Calculated properties

| formula | space group | functional | bulk modulus B_0 [GPa] |
|---|---|---|---|
| LiSb2Te4 | R-3m, rhombohedral | r2SCAN+rVV10 | 33 |
| Ta3Nb | Fm-3m | r2SCAN+rVV10 | 200 |
| TlCu4Se3 | P4/mmm, tetragonal | DFT-r2SCAN | 51 |
| Sr2P2Se6 | P2_1/c, monoclinic | DFT-r2SCAN | 30 |
| CuIn3Se5 | P1, triclinic | r2SCAN+rVV10 | 38 |
| Gd3Y5O12 | P1, triclinic | DFT-r2SCAN | 146 |
| alpha-BeH2 | Ibam | DFT-r2SCAN | 27 |
| La4O | Pm-3m | r2SCAN+rVV10 | 49 |
| Ca3Ag4 | R-3, rhombohedral | DFT-r2SCAN | 44 |
| ScRhGe | P-62m | DFT-r2SCAN | 154 |
| TiTaSi4 | Amm2, orthorhombic | DFT-r2SCAN | 151 |
| EuGdCuO4 | I4mm, tetragonal | r2SCAN+U | 151 |